First-principles data

| crystal | symmetry | lab value | method | result |
|---|---|---|---|---|
| WSb2O6 | Pc, #7 | WSb2O6 (tungstibite, P21212): density = 6.9 g/cm³ (single crystal) | DFT-r2SCAN | density 6.77 g/cm3; energy relative to competing phases -22 meV/atom; cohesive energy of the solid 5.18 eV per atom |
| InBr | Cmcm | - | a fit to the RPA's screening (on r²SCAN's bands) | screening wave vector 1.13 Å⁻¹ |
| MoNO7As | C2, #5 | - | r²SCAN+D4 | mean atomic volume 14.3 Å³/atom |
| NbBaS3 | P63/mmc, #194 | - | r²SCAN+rVV10 | density 4.66 g/cm3; cohesive energy of the solid 5.41 eV per atom; DOS at the Fermi level 0.26 per eV per atom |
| NaCsO | P4/nmm, #129 | - | r²SCAN+rVV10 | mean atomic volume 20.4 Å³/atom |
| Al2Zn2La | I4/mmm, #139 | - | DFT-r2SCAN | maximum phonon frequency ω_max at the Gamma point (no NAC) 266 cm-1; lowest optic-mode frequency ω_opt,min 88 cm-1; ν(La) for oscillation in unison with its own images 92 cm-1 |
| bismuth(III) chloride | R-3c, #167 | - | r²SCAN+D4 | DOS effective mass of electrons m_de 1.35 mₑ; minimum CB to CB+1 separation ΔE_min around the CBM 0.00 eV; minimum directional electron effective mass 0.54 mₑ; heaviest principal electron mass 0.58 mₑ; interband spacing to the next-higher band at the electron band edge 0.76 eV; m*_DOS,h 0.43 mₑ |
| Y2C2S | C2/m, #12 | - | DFT-PBEsol | formation energy per atom -1.08 eV per atom |
| NaCuTiS3 | Pnma | - | DFT-r2SCAN | ion-clamped dielectric constant (r²SCAN) 9.54 |
| zirconium silicon sulfide | P4/nmm, #129 | - | isotropic Eliashberg theory in PBEsol | isotropic Migdal–Eliashberg critical temperature 0.0 K |
| Pr3InO | Pm-3m | - | DFT-r2SCAN | formation energy per atom -1.56 eV per atom |
| zinc dihydride | I-42d, #122 | - | r²SCAN, static, by perturbation theory | static Kurtz–Perry effective NLO coefficient d_KP 2.05 pm/V; largest static nonlinear optical coefficient d for parallel polarisations 2.79 pm/V |